Computed values

With r2SCAN+rVV10 shifted to the HSE06 gap, we obtain for C26H22Br2N2O4 in P-1 a n (λ = 589 nm, E at 34° to c) of 1.54, a RI at 589 nm (vibration direction 44° from a) of 1.91 and a refractive index n at 38° from [010] (λ = 589 nm) of 2.07.
With DFT-r2SCAN, we obtain for ordered Hf0.5Zr0.5Pt3 in P4/mmm an absorptive part of the interband relative permittivity at 3 eV of 31 and an absorptive part of the interband relative permittivity at 5 eV of 10.
With DFT-r2SCAN, we obtain for Fe7Ga in I4/mmm a mean atomic volume of 11.9 A^3/atom.
With DFT-r2SCAN, we obtain for LaCu2Al10 in Fmmm an electric field gradient (EFG) Vzz at lanthanum nuclei of 1.09 ×10²¹ V/m², an asymmetry parameter η of the La EFG tensor of 0.41, a La quadrupolar coupling magnitude of 5.41 MHz, a highest pure quadrupole resonance frequency of lanthanum of 1.14 MHz, an electric field gradient (EFG) Vzz at copper nuclei of -1.84 ×10²¹ V/m² and an asymmetry parameter η of the Cu EFG tensor of 0.13.
With DFT-r2SCAN, we obtain for ScHfZr6 in Amm2 a mean atomic volume of 23.4 A^3/atom.
With r2SCAN+SOC, we obtain for C9H10N2O4S in P21 a spin-orbit-induced spin splitting in the valence band of 0.00 meV and an energy separation of the spin-split conduction bands of 0.00 meV.
With r2SCAN+rVV10, we obtain for La2MnScSe6 in P21/c a single-crystal elastic constant C44 of 40.5 GPa, a single-crystal elastic constant C55 of 25.9 GPa, a single-crystal elastic constant C66 of 30.7 GPa, a single-crystal elastic constant C15 of 3.2 GPa, a single-crystal elastic constant C25 of 0.9 GPa and a single-crystal elastic constant C35 of -0.7 GPa.
Calculations on LaNiCu2Ga in Imm2 with DFT-r2SCAN (remark: metallic, and in good metals electrons carry most of the heat) yield a K/G of 5.66, a longitudinal speed of sound of 3.99 km/s, a S-wave velocity VS of 1.51 km/s, an average sound velocity of 1.71 km/s, a θ_Debye of 198 K and a minimum lattice thermal conductivity of 0.59 W/mK.
Calculations on LaFe2Ga2C in P4/mmm with DFT-r2SCAN yield an absorptive part of the interband relative permittivity at 0.5 eV of 34, an absorptive part of the interband relative permittivity at 0.75 eV of 27, an absorptive part of the interband relative permittivity at 1 eV of 32, an absorptive part of the interband relative permittivity at 1.25 eV of 37, an absorptive part of the interband relative permittivity at 1.5 eV of 29 and an absorptive part of the interband relative permittivity at 2 eV of 19.
Calculations on Ca5AuIn4 in P4/mmm with DFT-r2SCAN yield a volume-normalized absorption cross section of a small nanosphere in water (400–700 nm) of 29 μm²/μm³ and a volume-normalized absorption cross section of a small nanosphere in water (700–1350 nm) of 5.5 μm²/μm³.
With r2SCAN+rVV10, we obtain for rubidium calcium trichloride in I4/mcm a mean atomic volume of 29.5 A^3/atom.
With DFT-r2SCAN, we obtain for PaPuP2 in R-3m a reflectivity (450 nm) of 38 %, a reflectivity (550 nm) of 34 %, a reflectivity (633 nm) of 43 % and a reflectivity (650 nm) of 44 %.
With r2SCAN+rVV10, we obtain for Mg2Ga2Se4S in P-3m1 a K/G of 1.79, a longitudinal speed of sound of 4.05 km/s, a S-wave velocity VS of 2.29 km/s, an average sound velocity of 2.55 km/s, a θ_Debye of 269 K and a minimum lattice thermal conductivity of 0.60 W/mK.
With DFT-r2SCAN, we obtain for Ca8AgGa2 in C2/m a computed bandgap of 0.00 eV.
Calculations on TlCeCoF6 in P-31c with DFT-HSE06 yield a computed bandgap of 4.11 eV.
Calculations on Ca2Pt4ZnGe3 in P-4m2 with DFT-r2SCAN yield a free-carrier plasma energy without interband screening of 4.53 eV, a minimum Drude plasma frequency over polarization directions of 3.32 eV, an energy of the lowest plasmon mode of 14.28 eV, a plasmonic figure of merit −ε′/ε″ at 633 nm of 0.78, a solar absorptance of an opaque sample of 37 % and a luminous transmittance T_lum for a 10 nm thin film of 37 %.